With HSE06 with spin–orbit coupling, we obtain for the Al₀.₅Ga₀.₅As₀.₅₆₂₅P₀.₄₃₇₅/In₀.₅₆₂₅Ga₀.₄₃₇₅As₀.₂₅P₀.₇₅ heterojunction (substrate: GaAs(110)) an electron barrier from the first layer into the second of -0.253 eV, a hole barrier from the first layer into the second of -0.178 eV, a calculated first layer's gap of 1.97 eV and a calculated second layer's gap of 1.54 eV.

Calculations on In0.5Ga0.5P/In0.6875Al0.125Ga0.1875P on GaAs(001) with HSE06 with spin–orbit coupling yield an electron barrier from the first layer into the second of -0.0711 eV, a hole barrier from the first layer into the second of -0.00293 eV, a calculated first layer's gap of 1.94 eV and a calculated second layer's gap of 1.87 eV.

Calculations on the GaSb/In₀.₄₃₇₅Ga₀.₅₆₂₅As₀.₇₅Sb₀.₂₅ heterojunction (substrate: GaSb(001)) with HSE06 with spin–orbit coupling yield an electron barrier from the first layer into the second of -0.737 eV, a hole barrier from the first layer into the second of 0.251 eV, a calculated first layer's gap of 0.589 eV and a calculated second layer's gap of 0.103 eV.

With HSE06 with spin–orbit coupling, we obtain for the SiGe (6.25% Ge)/SiGe (28.125% Ge) heterojunction (substrate: Si(001)) an electron barrier from the first layer into the second of 0.0725 eV, a hole barrier from the first layer into the second of -0.231 eV, a calculated first layer's gap of 1.07 eV and a calculated second layer's gap of 0.915 eV.

With HSE06 with spin–orbit coupling, we obtain for the Al₀.₇₅Ga₀.₂₅As₀.₅₆₂₅Sb₀.₄₃₇₅/GaAsSb (56.25% Sb) heterojunction (substrate: InP(001)) an electron barrier from the first layer into the second of -0.401 eV, a hole barrier from the first layer into the second of -0.450 eV, a calculated first layer's gap of 1.54 eV and a calculated second layer's gap of 0.693 eV.

With HSE06 with spin–orbit coupling, we obtain for the InPSb (12.5% Sb)/In₀.₄₃₇₅Al₀.₅₆₂₅As₀.₃₁₂₅P₀.₁₈₇₅Sb₀.₅ heterojunction (substrate: InP(001)) an electron barrier from the first layer into the second of 0.728 eV, a hole barrier from the first layer into the second of -0.358 eV, a calculated first layer's gap of 0.925 eV and a calculated second layer's gap of 1.30 eV.

Calculations on the SiGe (3.125% Ge)/SiSn (3.125% Sn) heterojunction (substrate: Si(001)) with HSE06 with spin–orbit coupling yield an electron barrier from the first layer into the second of -0.0188 eV, a hole barrier from the first layer into the second of -0.108 eV, a calculated first layer's gap of 1.10 eV and a calculated second layer's gap of 0.971 eV.

Calculations on Si0.21875Ge0.78125/Si0.34375Ge0.65625 on Si0.34375Ge0.65625(001) with HSE06 with spin–orbit coupling yield an electron barrier from the first layer into the second of -0.0943 eV, a hole barrier from the first layer into the second of 0.126 eV, a calculated first layer's gap of 0.905 eV and a calculated second layer's gap of 0.937 eV.

Calculations on the GaAs/AlPSb (37.5% Sb) heterojunction (substrate: GaAs(110)) with HSE06 with spin–orbit coupling yield an electron barrier from the first layer into the second of -0.148 eV, a hole barrier from the first layer into the second of 0.0983 eV, a calculated first layer's gap of 1.30 eV and a calculated second layer's gap of 1.25 eV.

Calculations on InAs0.9375P0.0625/MgS0.375Se0.125Te0.5 on InAs(110) with HSE06 with spin–orbit coupling (remark: this method failed a lab check: barrier for electrons) yield an electron barrier from the first layer into the second of 1.46 eV.

Calculations on the Sr₀.₅Ca₀.₅TiO₃/Ba₀.₅Pb₀.₅Zr₀.₂₅Ti₀.₇₅O₃ heterojunction (substrate: GdScO₃(001)) with a dielectric-dependent hybrid with spin–orbit coupling (remark: this method failed a lab check: barrier for electrons) yield an electron barrier from the first layer into the second of -0.305 eV.

Calculations on the LaGaO₃/LaAl₀.₇₅Y₀.₂₅O₃ heterojunction (substrate: LaGaO₃(001)) with a dielectric-dependent hybrid with spin–orbit coupling (remark: this method failed a lab check: barrier for electrons) yield an electron barrier from the first layer into the second of 0.573 eV.

Calculations on the AlSb/InGaSb (56.25% In) heterojunction (substrate: InP₀.₄₃₇₅Sb₀.₅₆₂₅(001)) with HSE06 with spin–orbit coupling yield an electron barrier from the first layer into the second of -0.687 eV, a hole barrier from the first layer into the second of -0.498 eV, a calculated first layer's gap of 1.40 eV and a calculated second layer's gap of 0.211 eV.

With HSE06 with spin–orbit coupling, we obtain for Si/Si0.875Ge0.0625Sn0.0625 on Si(001) an electron barrier from the first layer into the second of -0.00220 eV, a hole barrier from the first layer into the second of -0.299 eV, a calculated first layer's gap of 1.12 eV and a calculated second layer's gap of 0.822 eV.

Calculations on the Na₀.₅Ag₀.₅TaO₃/Ba₀.₅Sr₀.₅TiO₃ heterojunction (substrate: Sr₀.₅Pb₀.₅TiO₃(001)) with a dielectric-dependent hybrid with spin–orbit coupling (remark: this method failed a lab check: barrier for electrons) yield an electron barrier from the first layer into the second of -0.360 eV.

Calculations on the GaSb/InGaSb (6.25% In) heterojunction (substrate: GaSb(110)) with HSE06 with spin–orbit coupling yield an electron barrier from the first layer into the second of -0.0512 eV, a hole barrier from the first layer into the second of -0.0324 eV, a calculated first layer's gap of 0.593 eV and a calculated second layer's gap of 0.510 eV.

Calculations on the InGaP (50% In)/In₀.₁₂₅Al₀.₆₈₇₅Ga₀.₁₈₇₅As₀.₁₂₅P₀.₈₇₅ heterojunction (substrate: GaAs(001)) with HSE06 with spin–orbit coupling yield an electron barrier from the first layer into the second of -0.221 eV, a hole barrier from the first layer into the second of 0.209 eV, a calculated first layer's gap of 1.94 eV and a calculated second layer's gap of 1.93 eV.

With HSE06 with spin–orbit coupling, we obtain for the GaAs/Al₀.₅Ga₀.₅As₀.₃₇₅P₀.₆₂₅ heterojunction (substrate: Al₀.₅Ga₀.₅P(001)) an electron barrier from the first layer into the second of -0.274 eV, a hole barrier from the first layer into the second of 0.730 eV, a calculated first layer's gap of 1.48 eV and a calculated second layer's gap of 1.93 eV.

Calculations on the Al₀.₁₈₇₅Ga₀.₈₁₂₅As₀.₅₆₂₅Sb₀.₄₃₇₅/In₀.₁₂₅Al₀.₃₁₂₅Ga₀.₅₆₂₅As heterojunction (substrate: GaAs(001)) with HSE06 with spin–orbit coupling yield an electron barrier from the first layer into the second of -0.149 eV, a hole barrier from the first layer into the second of 0.629 eV, a calculated first layer's gap of 1.09 eV and a calculated second layer's gap of 1.57 eV.

Calculations on the In₀.₅₆₂₅Al₀.₄₃₇₅As₀.₈₇₅P₀.₁₂₅/InAsP (75% P) heterojunction (substrate: InAs₀.₂₅P₀.₇₅(110)) with HSE06 with spin–orbit coupling yield an electron barrier from the first layer into the second of -0.254 eV, a hole barrier from the first layer into the second of 0.0691 eV, a calculated first layer's gap of 1.27 eV and a calculated second layer's gap of 1.08 eV.

Calculations on the InGaAs (25% In)/In₀.₀₆₂₅Al₀.₈₁₂₅Ga₀.₁₂₅As heterojunction (substrate: InP(001)) with HSE06 with spin–orbit coupling yield an electron barrier from the first layer into the second of 0.649 eV, a hole barrier from the first layer into the second of 0.391 eV, a calculated first layer's gap of 0.609 eV and a calculated second layer's gap of 1.65 eV.

Calculations on the AlGaSb (68.75% Al)/AlGaSb (18.75% Al) heterojunction (substrate: AlSb(001)) with HSE06 with spin–orbit coupling yield an electron barrier from the first layer into the second of -0.405 eV, a hole barrier from the first layer into the second of -0.252 eV, a calculated first layer's gap of 1.35 eV and a calculated second layer's gap of 0.691 eV.

Calculations on the SiGe (59.375% Ge)/Si heterojunction (substrate: Si(110)) with HSE06 with spin–orbit coupling yield an electron barrier from the first layer into the second of -0.136 eV, a hole barrier from the first layer into the second of 0.643 eV, a calculated first layer's gap of 0.616 eV and a calculated second layer's gap of 1.12 eV.

Calculations on the K₀.₅Na₀.₅Ta₀.₂₅Nb₀.₇₅O₃/LaAl₀.₅Sc₀.₅O₃ heterojunction (substrate: BaTiO₃(001)) with a dielectric-dependent hybrid with spin–orbit coupling (remark: this method failed a lab check: barrier for electrons) yield an electron barrier from the first layer into the second of 3.05 eV.

With HSE06 with spin–orbit coupling, we obtain for Al0.25Ga0.75As0.375P0.625/GaAs on In0.3125Ga0.6875P(001) an electron barrier from the first layer into the second of -0.124 eV, a hole barrier from the first layer into the second of -0.458 eV, a calculated first layer's gap of 1.96 eV and a calculated second layer's gap of 1.38 eV.

Calculations on the AlGaP (56.25% Al)/AlAsP (87.5% P) heterojunction (substrate: Al₀.₅₆₂₅Ga₀.₄₃₇₅P(001)) with HSE06 with spin–orbit coupling yield an electron barrier from the first layer into the second of -0.271 eV, a hole barrier from the first layer into the second of 0.139 eV, a calculated first layer's gap of 2.24 eV and a calculated second layer's gap of 2.10 eV.

Calculations on the InAsSb (6.25% Sb)/In₀.₈₁₂₅Al₀.₁₈₇₅As₀.₉₃₇₅Sb₀.₀₆₂₅ heterojunction (substrate: GaSb(001)) with HSE06 with spin–orbit coupling yield an electron barrier from the first layer into the second of 0.232 eV, a hole barrier from the first layer into the second of 0.0748 eV, a calculated first layer's gap of 0.208 eV and a calculated second layer's gap of 0.515 eV.

With HSE06 with spin–orbit coupling, we obtain for the AlGaP (68.75% Al)/In₀.₁₂₅Al₀.₅₆₂₅Ga₀.₃₁₂₅P heterojunction (substrate: GaP(110)) an electron barrier from the first layer into the second of -0.0130 eV, a hole barrier from the first layer into the second of -0.160 eV, a calculated first layer's gap of 2.19 eV and a calculated second layer's gap of 2.02 eV.

Calculations on In0.0625Al0.125Ga0.8125As/In0.125Ga0.875As0.8125P0.1875 on GaAs(001) with HSE06 with spin–orbit coupling yield an electron barrier from the first layer into the second of -0.0618 eV, a hole barrier from the first layer into the second of 0.00486 eV, a calculated first layer's gap of 1.36 eV and a calculated second layer's gap of 1.30 eV.

With HSE06 with spin–orbit coupling, we obtain for MgS0.9375Se0.0625/Hg0.4375Zn0.5625S0.4375Se0.4375Te0.125 on InP(001) an electron barrier from the first layer into the second of -1.63 eV, a hole barrier from the first layer into the second of -1.49 eV, a calculated first layer's gap of 4.12 eV and a calculated second layer's gap of 0.998 eV.

With HSE06 with spin–orbit coupling, we obtain for the Al₀.₃₁₂₅Ga₀.₆₈₇₅As₀.₉₃₇₅Sb₀.₀₆₂₅/AlAs heterojunction (substrate: In₀.₃₇₅Ga₀.₆₂₅As(001)) an electron barrier from the first layer into the second of 0.0363 eV, a hole barrier from the first layer into the second of 0.482 eV, a calculated first layer's gap of 1.23 eV and a calculated second layer's gap of 1.75 eV.

Calculations on the K₀.₅Na₀.₅Ta₀.₇₅Nb₀.₂₅O₃/AgTaO₃ heterojunction (substrate: SrTiO₃(001)) with a dielectric-dependent hybrid with spin–orbit coupling (remark: this method failed a lab check: barrier for electrons) yield an electron barrier from the first layer into the second of 0.310 eV.